Within RPBE on rescaled rev-vdW-DF2 geometries, Si-terminated hexagonal MoSi2(10-11) with one Mo atom 4.6 Å below the surface replaced by Ag (remark: the same calculation in rev-vdW-DF2 missed its lab check on pure metals) is found to have a substitution energy of Ag for Mo relative to bulk Ag and bulk Mo of 3.45 eV. Within r2SCAN molecular dynamics, one impact of a neutral 50 eV Ar atom on (100) face of Si0.5Ge0.5 with a dimer reconstruction of 2×1 periodicity and one chemisorbed chlorine per dimer atom (incidence at 75° to the normal, projectile path 1.96 Å from Cl raised 2.0 Å above the top and 1.78 Å from Cl raised 1.9 Å above the top, 0 K slab, depths from the highest atom of the host, negative above it) (remark: one trajectory, not a mean) is found to have a distance between the projectile and the closest atom at time 25.9 fs of 3.06 angstrom, a distance between the projectile and the closest atom at time 30.1 fs of 2.59 angstrom, a distance between the projectile and the closest atom at time 39.4 fs of 2.08 angstrom, a distance between the projectile and the closest atom at time 51.4 fs of 2.72 angstrom, a distance between the projectile and the closest atom at time 81.6 fs of 2.91 angstrom and a distance between the projectile and the closest atom at time 112 fs of 2.96 angstrom. a free-standing (001) film of 6 cation layers cut from polar orthorhombic (Pca21) Hf0.5Zr0.5O2 (polar axis c, Hf and Zr in alternate planes, 1×2 cell, with 1 × (F⁻ added on the positive face and O replaced by F on the negative face) per 53 Å² cell) was studied in one-shot HSE06 on r2SCAN+rVV10 orbitals and geometries (remark: not checked against measurements; the k-mesh can miss a band edge), where its bulk-based EA of the negatively polarized surface equals 2.76 eV. Within BEEF-vdW + harmonic transition-state theory on rescaled rev-vdW-DF2 geometries and vibrations, outward migration of atomic sulfur at the silicon-terminated (011) surface of IrSi (b < a < c setting, 1.3 S/nm², from the most stable site 2.15–4.3 Å deep to the most stable site within 2.15 Å of the surface) (remark: not checked against measurements; a whole plane shifted sideways, so it may depend on the slab's size) is found to have a log10 k (k in s⁻¹) at 200 °C of -1.2, a log10 k (k in s⁻¹) at 300 °C of 1.3 and a log10 k (k in s⁻¹) at 400 °C of 3.1. Within HSE06 on r2SCAN+rVV10 geometries, the polar Pca2₁ phase of Hf0.5Zr0.5O2 with 3.12 cat.% Ba and compensating vacancies on 1.56% of O sites (in-plane lattice fixed to the polar phase's (111) plane at +1% biaxial strain, most stable orientation of this phase, one Zr16Hf15BaO63 special quasirandom structure) (remark: not checked against measurements) is found to have a calculated band gap (counting any defect levels) of 5.4 eV. Within r2SCAN+rVV10, the reaction PH2* → PH* + H* (decomposition of an adsorbed fragment; the group's H moves to a surface C atom that is bonded to its site) at two bonded surface atoms (C-PH2 and bare C) on otherwise H-covered diamond(110) (1.07 nm² cell) (remark: this method missed its lab check on barriers) is found to have an Ea of 0.74 eV and an energy barrier in the reverse direction of 1.39 eV. Within r2SCAN+rVV10, one H2O molecule in ZrSiO4 in non-crystalline form (site of lowest insertion energy in one supercell, nearest atom of the unperturbed glass 1.96 Å from its center, tightest contact H–O 1.60 Å) (remark: not checked against measurements; a learned potential made the glass; bonds of the glass change; for the intact gas, which may also react with the glass) is found to have a solution energy (relative to the free gas, negative if bound) of -1.40 eV and a change in zero-point energy on dissolution of 0.14 eV. Within r2SCAN+rVV10//rev-vdW-DF2, AlBrCl2 adsorbed on Al-terminated D023-ZrAl3(110) (remark: the same calculation in rev-vdW-DF2 missed its lab check) is found to have an adsorption energy (negative values indicate binding) of -2.35 eV and a formation energy referenced to solid Al and gas-phase HBr, HCl and H2 of -5.48 eV. the reaction Al(CH3CH(CH2)CH3)2* + Ni(tmeda)Cl2* → Al(CH3CH(CH2)CH3)2Cl* + Ni(tmeda)Cl* on Al-terminated Ni2Al3(10-11) (tmeda: tetramethylethylenediamine) was studied in RPBE//rev-vdW-DF2 (remark: only an estimate, as no saddle converged), where its transition-state energy relative to the separately adsorbed reactants equals 1.50 eV. Within HSE, P replacing Si neighboring Sc replacing Si in 4H-silicon carbide (4H polytype, charge +1, spin 1/2, on the quasi-cubic site of Si and the quasi-cubic site of Si, about C1 symmetry, nucleus: Si with 4 C at 1.86 to 1.88 Å, 1.86 Å from the atom with the most spin) is found to have an atomic spin population (Voronoi partitioning) of -0.001 electrons, a site-projected net spin of s character (PAW sphere) of -0.003 electrons, a spin-up minus spin-down p occupation in the atom's PAW sphere of -0.005 electrons and a Nd↑ − Nd↓ in the atom's PAW sphere of 0.008 electrons. Within r2SCAN+rVV10, the band of the bend of OH bonded to two Hf (the 2nd highest in wavenumber of 3 such; one mode per cell) at the reacting site after the step O-H* + HfBr4 → O-HfBr3* + HBr on OH-covered monoclinic HfO2(-111) (2.3 terminal OH nm⁻², 2.3 bridging OH nm⁻²) (1.3 nm² surface cell) (remark: not checked against measurements; the product may have lower forms) is found to have an IR intensity per cell from the dynamic dipole normal to the surface of 16 km/mol. Within optB88-vdW//rev-vdW-DF2, the reaction cyclo[C(CCHO)CCHCHCH]* → cyclo[C(CCH)CCHCHCH]* + O* on Rh(211) precovered with 15.0 O per nm² (supercell area of 1.07 nm²) (remark: not checked against measurements; the surface itself rearranges; the layer rearranges into a higher form than its reference, and a lower one may exist; the search may have missed a lower arrangement of the layer) is found to have a reaction energy with each species adsorbed separately of 1.67 eV. inward diffusion of B at the Al-terminated γ-TiAl(110) surface (indices of the four-atom cell, 1.5 B atoms/nm², from its most stable site up to 2.15 Å deep to that 2.15 to 5 Å deep) was studied in rev-vdW-DF2 (remark: not checked against measurements; a whole plane shifted sideways, so it may depend on the slab's size), where its overall activation energy (no ZPE) equals 2.19 eV, its zero-point energy correction to the barrier equals -0.04 eV and its attempt frequency ν0 (T = 300 °C) equals 1e+13 s⁻¹. Within transition-state theory on PBEsol with r2SCAN+rVV10's prefactor, a single Sb adatom on bare InAs(110) (remark: the same calculation in r2SCAN+rVV10 missed its lab check on barriers) is found to have a single-path hopping rate in the second most favorable direction at 25 °C of 0.00037 s⁻¹, a single-path hopping rate in the second most favorable direction at 100 °C of 0.57 s⁻¹, a single-path hopping rate in the second most favorable direction at 250 °C of 2500 s⁻¹ and a single-path hopping rate in the second most favorable direction at 400 °C of 260000 s⁻¹. Within LAK on r2SCAN geometries, an In atom (bonded to 5 O; 3.85 Å from the defect) at interstitial H (charge -1; as H on metal; nearest metals In at 1.9 Å, In at 2.0 Å, Ga at 2.7 Å, In at 3.2 Å and In at 3.2 Å) in a-In-Ga-O (cation ratio In:Ga = 3:1) (remark: such values missed their lab check, which had only other elements; a learned potential made the glass; usually not the lowest form at this charge; includes a lasting rearrangement of the glass; the sign means little, as η is near 1) is found to have a ¹¹⁵In C_Q of -165 MHz. An N atom (in C6H17N3Zr; bonded to 2 C and Zr; accepting an H bond from O) of the adsorbed product of the step O-Zr(NMe2)3* + O → O-Zr(NMe2)2(NMeCH2)* + OH (earlier: Zr(NMe2)4 binds at O-H and loses NMe2 as HNMe2) on α-cristobalite SiO2(101) slab with single (Q3) silanols at a coverage of 4.9 nm⁻² (surface concentration Γ = 0.61 nm⁻²) was studied in HSE06 ΔSCF on r2SCAN+rVV10 geometries (remark: its lab check passed, but had no case like this; the product may have lower forms), where its N 1s binding energy (referenced to the vacuum level of the adsorbate-free surface, calibrated to one measured line) equals 403.74 eV. Within rev-vdW-DF2, the band of the Al-O stretch of OH bonded to two Al (4 modes per cell) at the reacting site after the step O-H* + MoOCl4 → O-MoOCl3* + HCl on hydroxylated α-Al2O3(0001) with a bridging OH density of 15.3 nm⁻² (1.4 nm² surface cell) (remark: the product may have lower forms) is found to have a mean length of the bonds involved in the stretch of 1.809 angstrom. Within rev-vdW-DF2, RuF5(ads) → RuF4(ads) + F(ads) on Ru(0001) at a NH precoverage of 7.9 nm⁻² (supercell area of 1.02 nm²) (remark: the layer rearranges into a higher form than its reference, and a lower one may exist) is found to have a TS Ru···F distance (bond cleavage) of 2.70 angstrom, a magnitude of the imaginary frequency at the transition state in the rigid-slab approximation of 114 cm-1, a Q_ads^TS (Bader, net) of -1.79 e and a ZPE correction to the forward barrier of -0.04 eV. Within RPBE on rescaled r2SCAN geometries, decohesion between adjacent (111) planes in titanium disilicide (Fddd, #70) (C54, lattice parameters b < a < c, cleaved between adjacent Si planes spaced 0.93 Å apart) (remark: not checked against measurements; may be of another magnetic state) is found to have an unrelaxed work of separation (both surfaces combined) of 3.83 J/m2 and a maximum traction under rigid separation (estimated at the r2SCAN peak-traction opening) of 26.5 GPa. An O atom (of a hydroxyl; neighbours Zn at 1.98 Å (which has 4 O), Zn at 2.10 Å (3 O), In at 2.44 Å (5 O); H at 0.976 Å; 0.98 Å from the defect) at two interstitial H from a split H2 (charge 0; as one H on metal and a hydroxyl; the metals nearest to either H are In at 1.7 Å, Zn at 2.4 Å, Zn at 2.4 Å, In at 2.8 Å and Zn at 3.4 Å) in amorphous InGaZnO4 of low density (4.75 g/cm³) was studied in HSE06 on r2SCAN geometries (remark: such values missed their lab check; a learned potential made the glass; the structure isn't a minimum in HSE06), where its ¹⁷O quadrupolar coupling constant C_Q equals -5.76 MHz and its ηQ equals 0.36. An O atom (bonded to 2 Ga and 1 Zn; to 2 Ga without the defect; 2.48 Å from the defect) at an O vacancy with one H 4.2 Å away (charge -1; as H on metal; the missing O was bonded to 2 In and 2 Ga; the metals nearest to the vacant site are In at 1.6 Å, Zn at 1.8 Å, Ga at 1.9 Å, Ga at 3.1 Å and Ga at 3.6 Å) in amorphous 2:3:1 indium-gallium-zinc oxide was studied in r²SCAN (remark: not checked against measurements; a learned potential made the glass; it may ionize in a larger cell; metals trap two of the electrons, and in HSE06 such forms are almost never as stable as charge +1; without the cell's charged background, about 0.2 eV higher per unit of positive charge; with the core hole its sign may differ), where its O 1s binding energy shift in the initial-state approximation, relative to the O mean in the pristine film equals 0.04 eV and its O 1s BE shift (initial state only, same atom, defective minus pristine) equals 0.67 eV. Bi migration by the vacancy mechanism in Ni2Si (Pnma) (starting from Bi on Ni's site and a vacancy of Ni, whose lowest pair has Bi moved to Si's site, axes b < a < c) was studied in r²SCAN (remark: not checked against measurements; an upper bound; activation energies built on it missed their lab check), where its energy barrier for migration parallel to [010] equals 2.18 eV, its Em (3D), upper bound equals 2.33 eV and its E_saddle,max (solute hops) − E_min (solute–vacancy pair) equals 1.33 eV. Within HSE06-D3(BJ)//r2SCAN+rVV10, the etch step H(g) → H (on the site's neighbour Ge), with the surface's Ge-Ge parted (the first reaction of H• near the Ge-Ge back bond of (*Ge)3GeF) on fluorine-terminated germanium (111) with one Ge-F bond per top-layer atom (cell area 1.25 nm²) (remark: a structure isn't fully relaxed; its k-points omit Γ, so the gap may be too wide) is found to have a calculated E_gap (thin slab, incl. surface states, before reaction) of 1.72 eV, an E_HOMO (slab, before reaction, vs. vacuum) of -7.72 eV and a slab LUMO energy vs. vacuum before the reaction step of -6.00 eV. Within CCSD(T)//ωB97X-D3(BJ), SnCl4 + (CH3)2NNH2 → Sn(CH3N(CH3)NH)Cl3 + HCl (protonolysis, gas phase) is found to have a reaction enthalpy ΔHr (298 K) of 50.8 kJ mol⁻¹.